First-principles data

ordered Sn$_{0.8}$Ge$_{0.2}$Se$_{0.2}$Te$_{0.8}$ (R3m), P = 3 GPa
functional: PBE
relative volume change: -7.366 %

ZrAl$_{2}$CaO$_{6}$ (R32), P = 1.5 GPa
functional: PBEsol
relative volume change: -0.763 %

TiBaO$_{2}$S (P4/mmm), P = 7.5 GPa
functional: PBEsol
relative volume change: -5.280 %

Pt$_{9}$Re (P-6m2), P = 12 GPa
functional: LDA
relative volume change: -3.525 %

In4NPAs2 (P-42m), at 1 GPa
functional: PBEsol
relative volume change: -1.344 %

La2MnAlO6 (P4/mmm), at 16 GPa
functional: PBEsol
relative volume change: -7.544 %

NiPtSi (P6$_{3}$/mmc), P = 2.5 GPa
functional: PBEsol
relative volume change: -1.005 %

VTaSe$_{5}$ (I4mm), P = 1 GPa
functional: PBEsol
relative volume change: -2.172 %

ordered GaSe$_{0.875}$S$_{0.125}$ (P3m1), P = 1.5 GPa
functional: PBE+D3(BJ)
relative volume change: -4.212 %

rutile-type RuO$_{2}$, P = 1.5 GPa
functional: PBE
relative volume change: -0.587 %

CdPbSeTe (R3m), P = 6 GPa
functional: r2SCAN
relative volume change: -8.686 %

ZnSiN$_{2}$ (P3m1), P = 3 GPa
functional: PBE
relative volume change: -1.700 %

SnTi$_{2}$Pb$_{3}$O$_{9}$ (P4/mmm), P = 6 GPa
functional: r2SCAN
relative volume change: -2.995 %

ordered Hf$_{0.25}$Zr$_{0.75}$Se$_{2}$ (P-4m2), P = 1.5 GPa
functional: LDA
relative volume change: -1.570 %

InAgLa$_{2}$Sb$_{4}$ (P-4m2), P = 6 GPa
functional: r2SCAN
relative volume change: -9.031 %

Hf$_{2}$CSi (R-3m), P = 8 GPa
functional: PBE
relative volume change: -4.445 %

ordered Sn$_{0.5}$Ge$_{0.25}$Si$_{0.25}$ (P3m1), P = 1.5 GPa
functional: PBE
relative volume change: -2.815 %

WZrN$_{2}$ (P4/mmm), P = 4.5 GPa
functional: PBEsol
relative volume change: -1.346 %

Li2Ag4O3 (P-3m1), at 8 GPa
functional: PBEsol
relative volume change: -8.443 %

TiNbCSi (P4/mmm), P = 4.5 GPa
functional: PBE
relative volume change: -2.372 %

WSbI (P-6m2), P = 1.5 GPa
functional: rev-vdW-DF2
relative volume change: -2.788 %

HgCd$_{2}$S$_{2}$Se (P3m1), P = 2 GPa
functional: PBE
relative volume change: -3.660 %

ordered W$_{0.5}$Mo$_{0.5}$O$_{3}$ (P4/mmm), P = 5 GPa
functional: r2SCAN
relative volume change: -1.956 %

Sn$_{2}$ZnCuO$_{6}$ (R3), P = 4 GPa
functional: PBE
relative volume change: -2.622 %